Crystal  Space group  Case  Method  Remark  Result
Ag in place of one Cu atom in the top plane of the Cu(110) surface  -  -  rev-vdW-DF2  -  perpendicular height of silver measured from the outermost atoms of the clean surface 0.31 angstrom; Ag off-centering distance 0.31 angstrom; Ag–Cu NN distance 2.62 angstrom; Ag Bader charge -0.10 e; largest shift in a host atom's position 0.05 angstrom
amorphous Ta2O5 with 4.7 OH per nm²  -  reaction C6H6N* + H2O → aniline + OH* at a full inhibitor layer of aniline (bound by aniline + OH* → C6H6N* + H2O; 3.9 per nm²), 1.27 nm² cell  rev-vdW-DF2//r²SCAN+rVV10  r2SCAN+rVV10 missed its lab check on layers' densities and losses; one patch of a glass that a learned potential made; the slab has a lower form  energy barrier with respect to the adsorbed state 0.57 eV; ETS − E(separated reactants) -0.22 eV; reaction energy with the products still adsorbed, referenced to the separated reactants -1.19 eV; overall energy change of reaction from isolated reactants to isolated products 0.02 eV; by-product desorption energy 1.21 eV
bare Ru(0001) vs. a-SiO2 (4.1 OH/nm²)  -  initial uptake of tricarbonyl(trimethylenemethane)ruthenium after the inhibitor benzaldehyde (100 Pa; a full layer wherever it stays), precursor at 10 Pa  transition-state theory on r²SCAN+rVV10 (no better than guessing on published processes)  this method missed its lab check on sticking probabilities; first steps on ideal surfaces, not a film's selectivity; one patch of a glass that a learned potential made; the reference surface relaxed to a lower form; the slab has a lower form; this approach missed its lab check on selectivity; uptake on Ru(0001) may be too high  log10(R_Ru(0001)/R_SiO2) for uptake at 150 °C -9.9
bare W(110) surface  -  reaction MoCl5 → MoCl4* + Cl* at a full inhibitor layer of N,N-dimethylaniline (bound by PhNMe2 → C8H10N* + ½ H2; 2.0 per nm²), less one molecule per cell,, 1.48 nm² cell  r²SCAN+rVV10  -  transition-state Mo–Cl distance (reacting atoms) 3.18 angstrom; transition-state Mo–W distance (reacting atoms) 3.11 angstrom; transition-state Cl–W distance (reacting atoms) 3.31 angstrom
α-cristobalite SiO2(101) slab with 4.9 single Si–OH groups per square nanometer of surface  -  reaction O-AlMe2* + NH2 → O-AlMe(CH2)* + NH3 (hydrogen abstraction by a radical; following O-H* + AlMe3 → O-AlMe2* + CH4; the grafted Al is bonded to one O and one OH of the surface), 1.63 nm² cell  RPBE//r²SCAN+rVV10  not checked against measurements  ΔE from infinitely separated reactants to infinitely separated products -0.48 eV; reaction energy from isolated reactants to adsorbed products (before desorption) -0.58 eV; gaseous product desorption energy 0.10 eV
gas-phase dissociative ionization e⁻ + SiF2(NEt2) → SiF2 + NEt2⁺ (rearranged) + 2 e⁻  -  -  CCSD(T)//ωB97X-D3(BJ)  not checked against measurements  thermochemical threshold at 0 K 7.14 eV
single gas-phase pair of neutral K and Tc atoms  -  lowest electronic state found, relative to the separate atoms  scalar-relativistic PBE0  not checked against measurements  E_int at R = 1.2 Å 50.25 eV; E_int at R = 1.3 Å 33.54 eV; E_int at R = 1.4 Å 22.14 eV; E_int at R = 1.5 Å 14.41 eV; E_int at R = 1.6 Å 9.226 eV; E_int at R = 1.8 Å 3.843 eV
clean Si(111)-2×2 with adatoms  -  band of the Si-B stretch of BH2 bonded to Si (mixed with the motion of the slab's own bonds; one mode per cell) at the reacting site after the step BH3(g) → BH2* + H* (at an adatom and the nearest rest atom (bare Si and bare Si)), 1.5 nm² cell  r²SCAN+rVV10  the product may have lower forms  harmonic vibrational frequency 655 1/cm; harmonic frequency of the deuterated isotopologue (D replacing H) 612 1/cm
SF4 adsorbed on hydroxylated monoclinic ZrO2(-111), with 4.5 bridging OH per nm²  -  coverage 0.75 per nm², intact  RPBE-D3//r²SCAN+rVV10  not checked against measurements; at best metastable, as a reacted form is lower in r2SCAN+rVV10  adsorption energy, negative when adsorption is favourable -0.60 eV
MnP-type WP  Pnma  r2SCAN structure, axes b < a < c  r2SCAN  -  G/A (ballistic) across (111) 0.451 ×10¹⁵ S/m²
bare TiN(100)  -  reaction [C4H9S]* + HfCl4 → Cl* + [C4H9S]HfCl3 at a full inhibitor layer of butanethiol (bound by BuSH → C4H9S* + ½ H2; 5.6 per nm²), less one molecule per cell,, 1.78 nm² cell, gas at 10 Pa  transition-state theory on optB88-vdW//r²SCAN+rVV10  not checked against measurements; from a constrained structure, not a true saddle; in the adsorbed product the ligand only bridges to the surface; other bonds change too; the constraint may raise the top; the products lie above the transition state; the reference layer relaxed to a lower form; the separated products may be too high; with estimated vibrations  lg(r_net / s⁻¹) per site, competing pathways excluded, T = 150 °C -8.6; lg(r_net / s⁻¹) per site, competing pathways excluded, T = 250 °C -7.1; lg(r_net / s⁻¹) per site, competing pathways excluded, T = 350 °C -6.1
the reaction SiCl3F* → SiCl2F* + Cl* on Si-terminated tetragonal WSi2(112)  -  -  optB88-vdW//rev-vdW-DF2  not checked against measurements  energy of reaction with all species adsorbed separately -1.39 eV